Computed values

The etch step (*O)3Si(CF3) + H2O(g) → (*O)3Si(OH) + CHF3(g) (H2O replacing CF3) on α-cristobalite SiO2(101) with 4.9 single silanols per nm² (1.63 nm² cell) was studied in HSE06-D3(BJ)//r²SCAN+rVV10, where its calculated energy gap E_g of the thin slab with its surface states prior to the reaction equals 7.87 eV, its slab valence band maximum (VBM) including surface states, relative to vacuum, before reaction equals -9.34 eV, its lowest unoccupied level of the slab relative to the vacuum level before reaction equals -1.47 eV, its calculated transition-state bandgap of the thin slab with surface states equals 5.97 eV, its calculated thin-slab band gap including surface states after the reaction step and removal of any gaseous product equals 7.75 eV and its highest occupied eigenvalue of the reacted slab, referenced to the vacuum level, with no gas-phase products present equals -9.20 eV.
The etch step (*Si)2(*SiH)Si(NH2) + H2O(g) + H2O(g) → (*Si)(*SiH)Si(NH2)(OH) + *SiH + H2O(g) (H2O breaking the Si-Si back bond, with a second H2O as the proton's relay) on Si(100)-2×1 with each dimer capped by one NH2 and one H and all NH2 aligned along one side of the row (periodic slab with a lateral area of 1.18 nm²) was studied in HSE06-D3(BJ)//r²SCAN+rVV10 (remark: its k-points omit Γ, so the gap may be too wide), where its calculated energy gap E_g of the thin slab with its surface states prior to the reaction equals 1.96 eV, its slab valence band maximum (VBM) including surface states, relative to vacuum, before reaction equals -4.84 eV, its lowest unoccupied level of the slab relative to the vacuum level before reaction equals -2.87 eV, its calculated transition-state bandgap of the thin slab with surface states equals 1.67 eV, its calculated thin-slab band gap including surface states after the reaction step and removal of any gaseous product equals 2.08 eV and its highest occupied eigenvalue of the reacted slab, referenced to the vacuum level, with no gas-phase products present equals -4.85 eV.